Calculated properties

PBEsol on HSE06 geometries gives the complex formed by a Ta-on-Hf substitution and an Y-on-Hf substitution (Ta(Hf)–Y(Hf)) in HfO2 (Pca2_1) (charge -1, spin 1/2, about C1 symmetry, nucleus: O with 3 Hf at 2.13 to 2.25 Å and 1 Ta at 2.14 Å, 2.14 Å from the atom with the most spin) (remark: the electron may be partly the host's own) an isotropic ¹⁷O hyperfine constant A_iso of 1.70 MHz, an axial component of the ¹⁷O hyperfine tensor, (A∥ − A_iso)/2 of -3.21 MHz and a Voronoi spin population of the atom of 0.039 electrons.
HSE06 gives C on O's site next to Ta on Zr's site in monoclinic ZrO2 (P21/c) (charge 0, spin 1/2, on the O site with 4 Zr at a mean 2.21 Å, about C1 symmetry, nucleus: O with 4 Zr at 2.15 to 2.27 Å, 2.76 Å from the atom with the most spin) (remark: this charge is never the stable one) an isotropic ¹⁷O hyperfine constant A_iso of -4.71 MHz, an axial component of the ¹⁷O hyperfine tensor, (A∥ − A_iso)/2 of -3.25 MHz, a nuclear quadrupole coupling constant of ¹⁷O of -0.73 MHz, an electric field gradient asymmetry parameter of 0.44, a Voronoi spin population of the atom of 0.019 electrons and a spin-up minus spin-down s occupation in the atom's PAW sphere of 0.001 electrons.
HSE06 gives Si on Al's site next to Si on Al's site in theta-Al2O3 (C2/m) (charge -1, spin 1/2, on the Al site with 4 O at a mean 1.77 Å and the Al site with 6 O at a mean 1.93 Å, about Cs symmetry, nucleus: O with 1 Si at 1.70 Å and 2 Al at 1.82 to 1.88 Å, 1.7 Å from the atom with the most spin, mean of 2 alike) (remark: this charge is never the stable one) an isotropic ¹⁷O hyperfine constant A_iso of -96.8 MHz, an axial component of the ¹⁷O hyperfine tensor, (A∥ − A_iso)/2 of -11.8 MHz, a nuclear quadrupole coupling constant of ¹⁷O of 3.51 MHz, an electric field gradient asymmetry parameter of 0.78, a Voronoi spin population of the atom of 0.082 electrons and a spin-up minus spin-down s occupation in the atom's PAW sphere of 0.010 electrons.